First-principles data

Formula	Symmetry	Functional	Nearest-neighbour As–O distance [Å]	Nearest-neighbour Pu–O distance [Å]	Nearest-neighbour Rb–O distance [Å]
Rb2Pu3AsO12	P1	r2SCAN	1.80	1.88	3.03